{"compound": "trigonal Ge₄Si₃C", "space_group": "#156", "method": "DFT (r2SCAN)", "unit cell dimension a [angstrom]": 3.747, "c [angstrom]": 12.42}